{"formula": "Sc3Zn2Ga3", "sg": "Cmcm", "xc": "r2SCAN meta-GGA", "average QTAIM atomic volume of Sc [Å3]": 12.5, "average QTAIM atomic volume of Zn [Å3]": 18.8, "average QTAIM atomic volume of Ga [Å3]": 22.9}
{"formula": "MgScVS4", "sg": "Imma", "xc": "r2SCAN meta-GGA", "average QTAIM atomic volume of Mg [Å3]": 6.5, "average QTAIM atomic volume of Sc [Å3]": 10.0, "average QTAIM atomic volume of V [Å3]": 10.0, "average QTAIM atomic volume of S [Å3]": 29.1}
{"formula": "La2Fe2Ga", "sg": "Immm", "xc": "r2SCAN meta-GGA", "average QTAIM atomic volume of La [Å3]": 24.3, "average QTAIM atomic volume of Fe [Å3]": 19.7, "average QTAIM atomic volume of Ga [Å3]": 23.4}
{"formula": "YSc2P3", "sg": "P-3m1", "xc": "r2SCAN meta-GGA", "average QTAIM atomic volume of Y [Å3]": 14.6, "average QTAIM atomic volume of Sc [Å3]": 10.7, "average QTAIM atomic volume of P [Å3]": 28.3}
{"formula": "Y3Se4", "sg": "C2/m", "xc": "r2SCAN+rVV10", "average QTAIM atomic volume of Y [Å3]": 15.4, "average QTAIM atomic volume of Se [Å3]": 35.4}
{"formula": "CsNaSeO4", "sg": "P63", "xc": "r2SCAN meta-GGA", "average QTAIM atomic volume of Cs [Å3]": 37.0, "average QTAIM atomic volume of Na [Å3]": 9.2, "average QTAIM atomic volume of Se [Å3]": 8.6, "average QTAIM atomic volume of O [Å3]": 19.6}
{"formula": "AlH7B2P2O13", "sg": "C2/c", "xc": "r2SCAN meta-GGA", "average QTAIM atomic volume of Al [Å3]": 3.2, "average QTAIM atomic volume of H [Å3]": 2.0, "average QTAIM atomic volume of B [Å3]": 1.1, "average QTAIM atomic volume of P [Å3]": 2.7, "average QTAIM atomic volume of O [Å3]": 14.7}
{"formula": "C17H20N2O", "sg": "P1", "xc": "r2SCAN+rVV10", "average QTAIM atomic volume of C [Å3]": 10.0, "average QTAIM atomic volume of H [Å3]": 6.5, "average QTAIM atomic volume of O [Å3]": 16.5, "average QTAIM atomic volume of N [Å3]": 12.2}
{"formula": "Sc3Mg3IrGe2", "sg": "P-62m", "xc": "r2SCAN meta-GGA", "average QTAIM atomic volume of Sc [Å3]": 12.6, "average QTAIM atomic volume of Mg [Å3]": 6.1, "average QTAIM atomic volume of Ir [Å3]": 44.7, "average QTAIM atomic volume of Ge [Å3]": 35.3}
{"formula": "Sc2HfZn3", "sg": "P-3m1", "xc": "r2SCAN meta-GGA", "average QTAIM atomic volume of Sc [Å3]": 12.0, "average QTAIM atomic volume of Hf [Å3]": 18.1, "average QTAIM atomic volume of Zn [Å3]": 22.3}
{"formula": "RaSi7P10", "sg": "P1", "xc": "r2SCAN meta-GGA", "average QTAIM atomic volume of Ra [Å3]": 30.3, "average QTAIM atomic volume of Si [Å3]": 9.0, "average QTAIM atomic volume of P [Å3]": 28.4}
{"formula": "Mg2Cu3Ga4", "sg": "Fmmm", "xc": "r2SCAN meta-GGA", "average QTAIM atomic volume of Mg [Å3]": 6.3, "average QTAIM atomic volume of Cu [Å3]": 16.0, "average QTAIM atomic volume of Ga [Å3]": 19.5}
{"formula": "Pd2InGa", "sg": "P4/mmm", "xc": "r2SCAN meta-GGA", "average QTAIM atomic volume of Pd [Å3]": 17.6, "average QTAIM atomic volume of In [Å3]": 16.9, "average QTAIM atomic volume of Ga [Å3]": 12.0}
{"formula": "Sr4CoO6", "sg": "R-3c", "xc": "r2SCAN+U", "average QTAIM atomic volume of Sr [Å3]": 16.4, "average QTAIM atomic volume of Co [Å3]": 7.1, "average QTAIM atomic volume of O [Å3]": 14.0}
{"formula": "HfTiPd2Cu2In2", "sg": "P-4m2", "xc": "r2SCAN meta-GGA", "average QTAIM atomic volume of Hf [Å3]": 13.9, "average QTAIM atomic volume of Ti [Å3]": 10.8, "average QTAIM atomic volume of Pd [Å3]": 20.0, "average QTAIM atomic volume of Cu [Å3]": 15.2, "average QTAIM atomic volume of In [Å3]": 17.5}
{"formula": "TcCl2F2", "sg": "Immm", "xc": "r2SCAN+rVV10", "average QTAIM atomic volume of Tc [Å3]": 11.3, "average QTAIM atomic volume of Cl [Å3]": 23.1, "average QTAIM atomic volume of F [Å3]": 14.5}